compound; space group; functional; magnetic moment per atom [μB per atom]
WRh₃; P6₃/mmc; r²SCAN; 0.00